{"formula": "PdGe2", "sg": "Fm-3m, no. 225", "case": "P at infinite dilution", "xc": "r²SCAN", "enthalpy of solution of P [eV]": 0.25, "solution energy of P at the solubility limit [eV]": 0.58, "ΔV_rel(P) [Å^3]": -1.8, "solution enthalpy difference (at saturation minus from the element) [eV]": 0.33}
{"formula": "Mn2FeGe3", "sg": "Cmmm", "case": "dilute P solute", "xc": "r²SCAN", "enthalpy of solution of P [eV]": -0.23, "solution energy of P at the solubility limit [eV]": 1.11, "ΔV_rel(P) [Å^3]": -2.7, "solution enthalpy difference (at saturation minus from the element) [eV]": 1.35}
{"formula": "K4Ge3Si20", "sg": "Pm-3n, no. 223", "case": "P at infinite dilution", "xc": "r²SCAN", "enthalpy of solution of P [eV]": 0.19, "solution energy of P at the solubility limit [eV]": 1.45, "ΔV_rel(P) [Å^3]": -9.6, "solution enthalpy difference (at saturation minus from the element) [eV]": 1.26}
{"formula": "CrSi2-type tantalum digermanide", "case": "P at infinite dilution", "xc": "r²SCAN", "enthalpy of solution of P [eV]": -0.26, "solution energy of P at the solubility limit [eV]": 1.13, "ΔV_rel(P) [Å^3]": -2.7, "solution enthalpy difference (at saturation minus from the element) [eV]": 1.39}
{"formula": "platinum digermanide (PtGe2)", "sg": "Fm-3m, no. 225", "case": "P at infinite dilution", "xc": "r²SCAN", "enthalpy of solution of P [eV]": 0.43, "solution energy of P at the solubility limit [eV]": 1.11, "ΔV_rel(P) [Å^3]": -1.9, "solution enthalpy difference (at saturation minus from the element) [eV]": 0.68}
{"formula": "KGe3Si2", "sg": "C2/m", "case": "dilute P solute", "xc": "r²SCAN", "enthalpy of solution of P [eV]": 0.03, "solution energy of P at the solubility limit [eV]": 0.99, "ΔV_rel(P) [Å^3]": 1.9, "solution enthalpy difference (at saturation minus from the element) [eV]": 0.96}